Compound	Space group	System	Method	Remark	Result
Si–O bond cleavage in Si(OH)3-OSiH3 (a cluster model of SiO2) by F⁻ in aqueous solution	-	2 added explicit waters, c(etchant) = 1 mol/L, along the associative path	DLPNO-CCSD(T)/CBS//B3LYP-D4 plus ωB97M-V/SMD solvation	this method missed its lab check; the change with temperature is unreliable	log10 of the Eyring rate per bond in s⁻¹ (80 °C, 1 mol/L of etchant) 5.2
rutile GeO2	-	Ge-site vacancy (VGe), charge 0, spin 1, about Cs symmetry, nucleus: O with 2 Ge at 1.78 Å, 2.21 Å from the atom with the most spin, mean of 2 alike	PBEsol on HSE06 geometries	a lower, rearranged state exists; the state is in doubt; the ground state is unsure	isotropic ¹⁷O hyperfine coupling a -29.7 MHz; axial ¹⁷O hyperfine coupling b (A∥ = a + 2b) -7.72 MHz; quadrupole coupling eQVzz/h of ¹⁷O 6.79 MHz; net spin on the atom (in its Voronoi cell) 0.111 electrons
polar orthorhombic (Pca21) ZrO2 with Ti on 6.25% of the cation sites	-	lattice-matched to the polar phase's (001) plane under -2% biaxial strain, own minimum-energy orientation, cation disorder from a single Zr30Ti2O64 SQS	DFT-PBEsol	not checked against measurements	energy relative to the polar Pca21 film -18.9 meV per formula unit
HCl on alpha-cristobalite SiO2(101) bearing 4.9 surface OCH3 groups per nm²	-	molecular adsorption, coverage 0.61 nm⁻²	r²SCAN+rVV10	not checked against measurements	adsorption energy (negative if bound) -0.38 eV
P substituting for one Al atom at a depth of 2.4 Å in Al(111)	-	-	r²SCAN+rVV10 on rescaled rev-vdW-DF2 geometries	the same calculation in rev-vdW-DF2 missed its lab check on pure metals	substitution energy (P taken from gaseous PH3 minus 3/2 H2, Al returned to solid Al) 0.44 eV; segregation energy (from the like site 4.7 Å deep, negative if this site is favored) -0.04 eV
wurtzite ZnO	-	defect pair of a F atom occupying an O lattice site and a Mg atom occupying a Zn lattice site (FO–MgZn), charge state +1	DFT (r2SCAN)	-	Bader charge of O (mean over 3 atoms 2.4 Å from the defect's centre) -1.36 e; Bader charge of Zn (mean over 2 atoms 2.7 Å from the defect's centre) 1.27 e; Bader charge of Zn (one atom 2.8 Å from the defect's centre) 1.27 e; Bader charge of O (one atom 3.0 Å from the defect's centre) -1.28 e; Bader charge of Zn (one atom 3.4 Å from the defect's centre) 1.28 e; Bader charge of O (mean over 2 atoms 3.4 Å from the defect's centre) -1.27 e
amorphous In-Ga-Zn oxide (In:Ga:Zn = 1:3:6)	-	O atom (bonded to 1 In and 2 Zn at 1.86 to 2.16 Å), defect-free, quenched sample 2	DFT (r2SCAN)	such values missed their lab check; a learned potential made the glass	quadrupole coupling C_Q of ¹⁷O 3.59 MHz; field-gradient asymmetry η 0.21
WSi2	I4/mmm, No. 139	freestanding 0.68 nm thick membrane with (110) surface orientation, made, slab of 3 atomic layers, ordered N adlayer (5.6 atoms/nm²) on the top surface, 300 K, transport along [1-1-1]	DFT (r2SCAN)	not checked against measurements	ballistic conductance per width (Fermi level shifted by -0.2 eV) 6.38 G₀/nm; ballistic conductance per width (Fermi level shifted by -0.1 eV) 5.89 G₀/nm; ballistic conductance per width (Fermi level shifted by +0.1 eV) 5.69 G₀/nm; ballistic conductance per width (Fermi level shifted by +0.2 eV) 4.64 G₀/nm
otherwise H-covered Si(001)-2×1	-	band of the antisymmetric deformation of SiH3 bonded to Si (mixed with the antisymmetric deformation of SiH3 bonded to Ge; 2 modes per cell) at the reacting site after the step Si2H6(g) → SiH3* + SiH3* (at the two atoms of one dimer (bare Si and bare Ge)), 2.4 nm² cell	rev-vdW-DF2	not checked against measurements; the product may have lower forms	infrared intensity (per cell, field normal to the surface) 8.1 km/mol
InGaZnO4 quenched into the amorphous state at 270 K ps⁻¹	-	Zn atom (neighbours O at 1.94, 2.01 and 2.13 Å; H at 1.66 Å; nearest metal In at 3.02 Å; 1.48 Å from the defect) at an O vacancy holding one H (charge -1; as H on metal; the missing O was bonded to 1 In, 1 Ga and 1 Zn; nearest metals Zn at 1.5 Å, Ga at 2.0 Å, In at 2.8 Å, In at 3.2 Å and Ga at 3.3 Å)	r²SCAN ΔSCF	not checked against measurements; a learned potential made the glass; it may ionize in a larger cell; metals trap two of the electrons, and in HSE06 such forms are almost never as stable as charge +1; without the cell's charged background, about 0.2 eV higher per unit of positive charge	core-level Zn 2p binding-energy shift (relative to its element's mean in the defect-free film) 0.16 eV
a 6-atom Ti cluster on bare TaC(100)	-	lowest form found, unreacted with the surface	RPBE	the same calculation in r2SCAN+rVV10 missed its lab check; its magnetic state differs between methods	binding energy per atom against isolated adatoms (positive if bound) 0.98 eV; energy to detach one atom as an isolated adatom 1.38 eV; energy per atom relative to the bulk metal 0.48 eV; binding energy per atom against free atoms (positive if bound) 4.33 eV; energy to split into adsorbed clusters of 4 and 2 atoms 1.20 eV; energy to split into adsorbed clusters of 3 and 3 atoms 2.10 eV
the gas-phase reaction Zr(CF3)(OMe)3 → Zr(CF3)(OMe)2 + OMe	-	-	a collision-limit estimate on CCSD(T)//PBE0-D3(BJ)	not checked against measurements; a species has a lower, rearranged form	log10 of an upper bound on the high-pressure rate constant in s⁻¹ (200 °C) -34.2; log10 of an upper bound on the high-pressure rate constant in s⁻¹ (300 °C) -24.8; log10 of an upper bound on the high-pressure rate constant in s⁻¹ (400 °C) -18.2